Task: estimate the PBE0-D3(BJ)/SMD//B3LYP-D4 result for aqueous Si-C hydrolysis of low-k OSG (cluster model SiF3-CH3) (no further explicit waters, etchant at 1 mol/L, direct path with no adduct) (remark: this method missed its lab check).
Answer: Gibbs free energy of the reactant complex relative to the separated reactants at 25 °C 13.1 kJ/mol, Gibbs energy of the transition state relative to the separated reactants (Si-O forms, Si-C breaks and H transfer, 25 °C) 187.2 kJ/mol and relative free energy of the product complex (PC) at 25 °C, with the sum of the isolated reactants set to zero -55.1 kJ/mol

Q: What does LDA give for anatase TiO2 with 1 La for Ti and 1 F for O in 8 formula units (lowest arrangement found, stress-free, space group Cm, the ideal anatase cell's axes a ≤ b) (remark: not checked against measurements; functionals give different space groups)?
A: The a is 3.740 Å, the lattice parameter b is 3.750 Å, the c is 10.245 Å, the V per formula unit is 35.91 Å3 and the max(abs(α − 90°), abs(β − 90°), abs(γ − 90°)) is 1.3 deg.

Q: What does ωB97M-V//ωB97X-D3(BJ) give for gaseous NiCpH (name: (cyclopentadienyl)hydridonickel) (remark: spin-contaminated)?
A: The cation relaxation energy (E_rearranged − E_neutral geometry) is -1.69 eV.

Q: What does ωB97M-V/SMD//B3LYP-D4 with no outer waters give for [Cd(C2H8N2)(H2O)4]²⁺ in aqueous solution (octahedral, singlet, ligand bound by 2 amine N; ligand, in any protonation state: ethylenediamine)?
A: The IAO charge on Cd is 1.55 e, the intrinsic atomic orbital charge on the ethylenediamine ligand is 0.22 e, the IAO group charge averaged over the water ligands is 0.06 e and the maximum hydrogen IAO charge is 0.431 e.

Q: What does r²SCAN+rVV10 give for a free-standing ZrO2 slab (parent phase: monoclinic P21/c, orientation: (100), cation layers: 6) (H2O adsorbed on both faces, 1 per 28 Å² on each) (remark: not checked against measurements)?
A: The average nearest-neighbour bond length in cation plane 1 counted inwards from the surface (mean of upper and lower faces) is 2.120 Å, the average nearest-neighbour bond length in cation plane 2 counted inwards from the surface (mean of upper and lower faces) is 2.142 Å and the average nearest-neighbour bond length in cation plane 3 counted inwards from the surface (mean of upper and lower faces) is 2.143 Å.

Q: What does HISS give for C_i in 4H-carborundum (net magnetization 2 μB (q = 0), 1 μB (q = -1), metastable geometry for q = 0) (remark: from an extrapolated curve; such barriers missed their lab check, and real ones can be far lower)?
A: The classical hole capture barrier at charge -1 from the configuration coordinate diagram is 2.06 eV.

Q: What does a collision-limit estimate on r²SCAN-D4//PBE0-D3(BJ) give for the gas-phase reaction V(NtBu)F3 → V(NtBu)F2 + F (remark: not checked against measurements)?
A: The log10 of an upper bound on the high-pressure rate constant in s⁻¹ at 200 °C is -39.7, the log10 of an upper bound on the high-pressure rate constant in s⁻¹ at 300 °C is -29.6 and the log10 of an upper bound on the high-pressure rate constant in s⁻¹ at 400 °C is -22.5.

Task: estimate the LDA on r²SCAN+rVV10 geometries result for a shorted capacitor of wurtzite Al0.67Sc0.33N (0001) between Pt(001) electrodes (8 cation planes thick, ordered alloy with zigzag chains of the rarer cation, fcc Pt strained to fit the film, abrupt single-domain model) (remark: not checked against measurements; the electrode is strained by up to 5.8%).
Answer: E⊥ in the film (normal to the film plane, negative if opposing P) 1.0 MV/cm

Task: estimate the HSE06 (relaxed in HSE06) result for a-In-Ga-O (In:Ga = 3:1) containing an O_i defect (at a site where it rests at charge 0 as a peroxide ion, with O bonded to Ga at 2.03 Å, Ga at 2.03 Å, In at 2.22 Å, and O bonded to In at 2.25 Å, In at 2.29 Å, Fermi level at the conduction band minimum, against ½O2) (remark: a learned potential made the glass; not checked against measurements, and a related check on crystals missed; one site in one model).
Answer: formation energy of the defect in the 0 charge state 0.94 eV, formation energy of the defect in the -1 charge state 0.69 eV and formation energy of the defect in the -2 charge state -0.71 eV

Task: estimate the one-shot HSE06 on r²SCAN+rVV10 orbitals and geometries result for a free-standing (101) film of 8 cation layers cut from polar orthorhombic (Pca21) Hf0.5Zr0.5O2 (polar axis c, Hf and Zr in alternate planes, with 3 H2O taken up on each face and 1 × (H⁺ taken off on the positive face and H⁺ added on the negative face) per 37 Å² cell) (remark: not checked against measurements; some molecules are loosely bound and turn easily; sensitive to the arrangement of H; the k-mesh can miss a band edge).
Answer: χ (bulk CBM, P⁺ surface) 0.54 eV and electron affinity (EA) based on the bulk conduction band edge, on the face with negative polarisation charge 0.96 eV

Task: estimate the r²SCAN result for Cl trapped at a vacancy of Rh in RhAl (space group Pm-3m) (Cl next to 8 Al and 5 Rh) (remark: not checked against measurements; the small cell strains the interstitial, raising its energy).
Answer: binding energy Eb between the vacancy and the Cl interstitial (zero-point vibrations omitted, positive if binding is favourable) 4.34 eV and interstitial Cl–vacancy binding energy including zero-point energy (positive = attractive) 4.38 eV

Task: estimate the a collision-limit estimate on CCSD(T)//PBE0-D3(BJ) result for the gas-phase reaction InH3(NH2Me) → InH3 + MeNH2 (remark: not checked against measurements).
Answer: log10 of an upper bound on the high-pressure rate constant in s⁻¹ at 200 °C 7.5, log10 of an upper bound on the high-pressure rate constant in s⁻¹ at 300 °C 9.0 and log10 of an upper bound on the high-pressure rate constant in s⁻¹ at 400 °C 10.1

Q: What does r²SCAN+rVV10 give for the reaction P-O + NH3 → P-NH2 + H-O of one molecule with one P-O bond in borophosphosilicate glass with three B and two P to 14 Si (modelled as Si28B6P4O75) (at one 1.56 Å bond picked as typical, with the attacked P bonded to 4 O, and the leaving O to 1 P and 1 Si at an angle of 151° to the bond, before the molecule comes) (remark: the glass is a bond-switching model)?
A: The net atomic charge on the attacked P (Bader) is 3.76 e and the partial charge (Bader) on the leaving O is -1.60 e.

Task: estimate the a collision-limit estimate on ωB97M(2)//PBE0-D3(BJ) result for the gas-phase reaction Ba(OtBu)2 → Ba(OtBu) + OtBu (remark: not checked against measurements).
Answer: log10 of an upper bound on the high-pressure rate constant in s⁻¹ at 200 °C -25.2, log10 of an upper bound on the high-pressure rate constant in s⁻¹ at 300 °C -17.6 and log10 of an upper bound on the high-pressure rate constant in s⁻¹ at 400 °C -12.3

Task: estimate the PBEsol result for a B1-SrO/B1-BaO (110) superlattice (1 and 1 cation planes in turn, stress-free, space group P4mm, pseudocubic axes a ≤ b, single domain at 0 K and fixed strain) (remark: not checked against measurements; functionals disagree on how polar it is; the cell is polar, so this may be a frozen ferroelectric's response).
Answer: orientationally averaged static dielectric constant 40.1, total (electronic + ionic) out-of-plane dielectric constant 48.0, total (electronic + ionic) dielectric constant along a 48.0, b-axis static dielectric constant 48.0 and total (ionic + electronic) dielectric constant in the c direction 24.2

Q: What does LDA give for h-BN-like GaN with 33.3% Lu substitution on the cation sublattice, layers constrained to be planar (unstressed, disorder represented by a single Ga32Lu16N48 quasirandom cell) (remark: not checked against measurements)?
A: The lattice constant a is 3.480 Å and the lattice parameter c is 4.620 Å.

Task: estimate the r²SCAN result for an O atom (bonded to 2 Ga and 1 Zn at 1.82 to 2.01 Å) in amorphous oxide with a metal composition of In:Ga:Zn = 1:2:1 (undefected host, quenched structure no. 1) (remark: such values missed their lab check; a learned potential made the glass).
Answer: ¹⁷O NMR quadrupolar coupling parameter C_Q 4.89 MHz and electric field gradient asymmetry parameter 0.46

Q: What does CCSD(T)//ωB97X-D3(BJ) give for the gas-phase EI fragmentation AsCl2 + e⁻ → [AsCl]⁺ + Cl + 2e⁻ (remark: not checked against measurements)?
A: The thermochemical threshold at 0 K is 12.02 eV.

Task: estimate the r²SCAN result for interstitial H next to interstitial O in diamond cubic Si (space group Fd-3m) (charge -1, Cs symmetry, local vibrational mode: the 5th highest of 5, mostly of atoms other than the defect's H and O).
Answer: harm. freq. 550 1/cm and harmonic vibrational frequency with ¹⁸O substituted for ¹⁶O at the defect O atom 549 1/cm

Task: estimate the ωB97M-V//ωB97X-D3(BJ) result for the gas-phase EI fragmentation SiHBr2I + e⁻ → [SiHBrI]⁺ + Br + 2e⁻ (remark: not checked against measurements).
Answer: thermochemical threshold at 0 K 11.23 eV

Task: estimate the ωB97M(2) with measured sublimation enthalpies result for Mo(s) formation from MoO2Br2(g) and 3 H2(g) with 2 HBr(g) and 2 H2O(g) as by-products (remark: the same calculation in ωB97M-V missed its lab check).
Answer: reaction enthalpy at 298 K 0.00 eV

Q: What does a mean-field microkinetic model on RPBE//rev-vdW-DF2 (worse than guessing on published processes) give for thermal ALD of TiAl on Al-terminated γ-TiAl(110) from Ti(C6H6)2, then AlH3(N(CH3)3) (doses: 10 Pa for 2 s then 100 Pa for 10 s, with 5 s purges) (remark: this model missed its lab check; the model has no sink for the precursor's carbon, so any that stays limits growth; some by-products' volatility is assumed; saturation is unsure, as dense layers rebuild the surface; the cycles deposit an excess of the co-reactant's metal; the co-reactant alone keeps depositing its own metal)?
A: The net growth per cycle of aluminum at a deposition temperature of 300 °C is 17 atoms/nm², the net growth per cycle of titanium at a deposition temperature of 300 °C is 0.00 atoms/nm², the net growth per cycle of aluminum at a deposition temperature of 400 °C is 570 atoms/nm² and the net growth per cycle of titanium at a deposition temperature of 400 °C is 0.00 atoms/nm².

Q: What does harmonic transition-state theory on optB88-vdW//rev-vdW-DF2 give for the reaction SiClOCH3* → CH3O* + SiCl* on Si-terminated NbSi2(10-12) (remark: the same calculation in rev-vdW-DF2 missed its lab check on barriers; the barrier may be too low, as DFT didn't follow the whole path)?
A: The log10 of the rate constant of the forward reaction in s⁻¹ at 200 °C is 10.6, the log10 of the rate constant of the forward reaction in s⁻¹ at 300 °C is 10.9, the log10 of the rate constant of the forward reaction in s⁻¹ at 400 °C is 11.2 and the common logarithm of the rate constant of the back reaction in s⁻¹ per site, at 300 °C and unit coverages is 6.2.

Q: What does scalar-relativistic r²SCAN give for an isolated neutral Cr–In atom pair (most stable electronic state found, plus sign indicates excess positive charge on the In side)?
A: The electric dipole moment at an internuclear distance of 0.6 Å is 0.10 D, the electric dipole moment at an internuclear distance of 0.7 Å is -2.33 D, the electric dipole moment at an internuclear distance of 0.8 Å is -2.41 D, the electric dipole moment at an internuclear distance of 0.9 Å is -2.90 D, the electric dipole moment at an internuclear distance of 1 Å is 0.24 D and the electric dipole moment at an internuclear distance of 1.1 Å is -0.80 D.